Simulation summary

According to r²SCAN+rVV10, Mn₂Sc₂Se₅ (space group No. 12) has a density of 4.99 g/cm³, an energy above competing phases of 33 meV/atom and a cohesive energy of 4.68 eV/atom.

According to DFT-r2SCAN, CaMo₄Au₂ (space group No. 166) has a density of 10.37 g/cm³, a cohesive energy of 4.70 eV/atom and a states at Fermi level of 0.582 per eV per atom.

At the DFT-r2SCAN level, rutile SnO₂ (space group No. 136) (without spin polarization) shows a density of 6.90 g/cm³ and a cohesive energy of 4.85 eV/atom. Measurements on SnO2 (tetragonal, P42/mnm) find a density of 6.9 g/cm³ and a cohesive energy of 4.7372 eV per atom (0 K).

At the r²SCAN+U level, CuZnNiO₃ (space group No. 14) shows a density of 6.46 g/cm³ and an energy above competing phases of 87 meV/atom.

At the DFT-r2SCAN level, Al₃Si (space group No. 51) shows a density of 2.65 g/cm³, an energy above competing phases of 59 meV/atom, a cohesive energy of 3.80 eV/atom and a states at Fermi level of 0.30 per eV per atom.

At the DFT-r2SCAN level, scheelite-type ThGeO₄ shows a density of 7.99 g/cm³, an energy above competing phases of -8 meV/atom and a cohesive energy of 6.54 eV/atom. Experimentally, ThGeO4 (I41/a) has a density of 8.05 g/cm³ (scheelite (α), X-ray density).

According to DFT-r2SCAN, Rb₂K₂ZrPo₄ (space group No. 14) has a density of 4.58 g/cm³, an energy above competing phases of 2 meV/atom and a cohesive energy of 3.00 eV/atom.

According to r²SCAN+U, CuCd3O4 (space group P-4m2) has a density of 6.79 g/cm³ and an energy above competing phases of 99 meV/atom.

At the DFT-r2SCAN level, luzonite Cu₃AsS₄ shows a density of 4.51 g/cm³, an energy above competing phases of 22 meV/atom and a cohesive energy of 3.57 eV/atom. Experiment gives it a density of 4.4 g/cm³ (luzonite, specific gravity of mineral).

According to DFT-r2SCAN, BaGdO (space group No. 11) has a density of 4.91 g/cm³, a cohesive energy of 4.99 eV/atom and a states at Fermi level of 0.36 per eV per atom.

At the DFT-r2SCAN level, TmPtScO5 (space group P-1) shows a density of 8.64 g/cm³ and an energy above competing phases of 76 meV/atom.

At the DFT-r2SCAN level, GaHfO₃ (space group No. 14) (without spin polarization) shows a density of 7.98 g/cm³ and a cohesive energy of 6.51 eV/atom.